First-principles data

## LuCuO2 in P63/mmc
r²SCAN results
total (electronic + ionic) dielectric constant: 10.5

## Cs$_2$PdF$_6$ in P$\bar{3}$m1, at p = 5 GPa
r²SCAN results
total (electronic + ionic) dielectric constant: 4.9

## BaHSBr in P63mc
r²SCAN results
total (electronic + ionic) dielectric constant: 6.9

## Ca$_2$LaNbO$_6$ in R3
GGA-PBEsol results
total (electronic + ionic) dielectric constant: 21.8
measured: Ca2LaNbO6 (P21/c): static permittivity 23 (ceramic, at microwave frequency)